First-principles data

With transition-state theory on rev-vdW-DF2//r2SCAN+rVV10, we obtain for the reaction Ru(tmm)(CO)3 → Ru(tmm)(CO)2* + CO* (Ru(tmm)(CO)3 = tricarbonyl(trimethylenemethane)ruthenium) at a full inhibitor layer of benzenethiol (bound by PhSH → C6H5S* + ½ H2; 5.4 per nm²) on clean (111) facet of Cu (1.48 nm² cell, gas at 10 Pa) (remark: not checked against measurements; a surface atom is drawn up, over an unknown barrier; from a constrained structure, not a true saddle; the final products' energy is unknown; with estimated vibrations) a lg(r<sub>net</sub> / s⁻¹) per site, competing pathways excluded, T = 150 °C of -31.9, a lg(r<sub>net</sub> / s⁻¹) per site, competing pathways excluded, T = 250 °C of -26.0 and a lg(r<sub>net</sub> / s⁻¹) per site, competing pathways excluded, T = 350 °C of -22.0.

Calculations on the reaction [C2H5S2]* + HfCl4 → Cl* + [C2H5S2]HfCl3 at a full inhibitor layer of 1,2-ethanedithiol (bound by ethanedithiol + OH* → C2H5S2* + H2O; 3.3 per nm²) on amorphous HfO<sub>2</sub> with 6.7 OH/nm² (1.19 nm² cell) with r2SCAN+rVV10 (remark: not checked against measurements; one patch of a glass that a learned potential made) yield a final-state energy with products adsorbed, relative to reactants at infinite separation of -1.21 eV.

With transition-state theory on rev-vdW-DF2//r2SCAN+rVV10, we obtain for the reaction Mo(cht)(CO)3 → Mo(cht)(CO)2* + CO* (Mo(cht)(CO)3 = tricarbonyl(cycloheptatriene)molybdenum) at a full inhibitor layer of butanal (bound by butanal → C4H7O* + ½ H2; 4.0 per nm²), less one molecule per cell, on clean (110) facet of W (1.48 nm² cell, gas at 10 Pa) (remark: not checked against measurements; a higher saddle may lie on the way; a spectator ligand has slipped on or left its metal; from a constrained structure, not a true saddle; the inhibitors move aside, over an unknown barrier; the product can fall back, so it assumes a further step that takes 1 s; with estimated vibrations) a lg(r<sub>net</sub> / s⁻¹) per site, competing pathways excluded, T = 150 °C of -1.2, a lg(r<sub>net</sub> / s⁻¹) per site, competing pathways excluded, T = 250 °C of -1.1 and a lg(r<sub>net</sub> / s⁻¹) per site, competing pathways excluded, T = 350 °C of -1.0.

With transition-state theory on optB88-vdW//r2SCAN+rVV10, we obtain for GaCl3 adsorbed on a full inhibitor layer of butanethiol (bound by BuSH → C4H9S* + ½ H2; 5.6 per nm²) on pristine TiN(100) (1.78 nm² cell, gas at 10 Pa) (remark: not checked against measurements; the reference layer relaxed to a lower form; with estimated vibrations) a log10(θ) at adsorption-desorption equilibrium for the intact molecule, 250 °C, reactions ignored of -8.5.

Calculations on the reaction Ni(dmap)2 → C10H23N2NiO2* + H* (by C-H scission; Ni(dmap)2 = bis(1-dimethylamino-2-propoxo)nickel) on bare Ru(0001) (1.57 nm² cell) with RPBE//r2SCAN+rVV10 (remark: not checked against measurements) yield an adsorbed-product state energy with respect to the isolated reactants (with annealing of the surface) of -0.40 eV.

Calculations on the reaction O-H* + Ru(tmm)(CO)3 → O-Ru(CO)3(tmm·H)* (Ru(tmm)(CO)3 = tricarbonyl(trimethylenemethane)ruthenium) at a full inhibitor layer of 1,3-diisopropylimidazol-2-ylidene (bound by IiPr + H* → C9H17N2*; 0.7 per nm²) on methylated amorphous SiO2 (a model of SiOCH), with 2.8 Si-CH3 and 1.4 OH per nm² (1.45 nm² cell) with r2SCAN+rVV10 (remark: not checked against measurements; one patch of a glass that a learned potential made; the slab may have a lower form) yield an E<sub>TS</sub> − E(separated reactants) of 2.08 eV, an activation energy from the adsorbed state of 2.64 eV, a ΔE<sub>TS</sub>, inhibited minus uninhibited surface, each at its best site of 1.63 eV and a final-state energy with products adsorbed, relative to reactants at infinite separation of 1.05 eV.